Simulation summary

[r²SCAN+rVV10] methylated amorphous SiO₂ with 2.8 Si-CH₃/nm² and 1.4 OH/nm² (model of SiOCH), reaction O-H* + Ru(EtCp)(NC4H4) → O-Ru(EtCp)* + pyrrole (Ru(EtCp)(NC4H4) = (ethylcyclopentadienyl)(pyrrolyl)ruthenium) at a full inhibitor layer of acetic acid (bound by AcOH + OH* → C2H3O2* + H2O; 0.7 per nm²), 1.45 nm² surface unit cell (remark: not checked against measurements; one patch of a glass that a learned potential made; the slab may have a lower form): energy change of reaction from isolated reactants to adsorbed products = 0.44 eV, reaction energy from the separated reactants to the separated products = 1.44 eV
[rev-vdW-DF2] SiH₂N(CH₃)₂ on Si-terminated MnP-type RhSi(011), axes b < a < c (remark: this method missed its lab check): formation energy w.r.t. CH₄(g) + NH₃(g) + SiH₄(g) + H₂(g) = -0.75 eV
[r²SCAN + Boltzmann transport] FeB-type TiSi (Pnma) (remark: this method missed its lab check): phonon-limited electrical resistivity along a at 373 K = 28.2 μΩ·cm, phonon-limited electrical resistivity along b at 373 K = 27.1 μΩ·cm, ρ_ph along the c axis at 373 K = 27.3 μΩ·cm, phonon-limited electrical resistivity at 373 K, averaged over directions = 27.5 μΩ·cm
[r²SCAN-D4//ωB97X-D3(BJ)] gas-phase dissociation GaMe2(OEt) → GaMe2 + OEt (remark: not checked against measurements; a structure keeps a stray imaginary mode): bond strength (BDE, 0 K) = 3.83 eV
[r2SCAN meta-GGA] platinum silicide (Pnma, orthorhombic), freestanding (010) thin film (t = 1.08 nm), thickness of 6 atomic planes (remark: not checked against measurements): E − E_bulk per atom at 0 K = 0.271 eV/atom, excess energy per unit nominal surface area at 0 K = 1.56 J m-2
[DD-r²SCAN] β-silicon nitride, As dopant on a N site, charge-state-specific ground-state geometry (remark: not checked against measurements): V_rel (q = +2, E_F = VBM) = 14.9 Å^3, V_rel (q = +2, E_F = CBM) = 19.4 Å^3, change in formation energy per unit tensile biaxial strain in the (001) plane for charge state +2 with the Fermi level at the valence band maximum = -701 meV/%, formation energy change per unit tensile strain under [100] uniaxial stress, q = +2, E_F at the valence band maximum = -202 meV/%
[r²SCAN on r²SCAN+rVV10 geometries] bare C54-TiSi2(001), C atom (in C4F5; bonded to F and 2 C) of reacted octafluorocyclobutane (split into F (on Ti), C4F5 (on Ti) and 2 × F (on Si and Ti)), coverage 0.64 per nm² (remark: the thin slab distorts; the surface is metastable, as it has a lower form; other products may be lower): initial-state Bader charge of C (no core hole) = 0.51 e, final-state partial charge on C from Bader analysis, including the charge of the core hole = -0.47 e, increase in the adsorbate's Bader electron population with the core hole (an overestimate of the charge transfer) = 0.73
[HSE06-D3(BJ)//r²SCAN+rVV10] amorphous InGaZnO₄ surface with an OH density of 6.9 nm⁻², reaction O-H* + O-AlEt2* → (O)2AlEt* + C2H6 (later ligand exchange; following O-H* + AlEt3 → O-AlEt2* + C2H6; the grafted Al is bonded to one O and one OH of the surface), surface cell area 1.16 nm² (remark: not checked against measurements; one patch of a glass that a learned potential made): reaction energy to the separated products at the best site found = -0.32 eV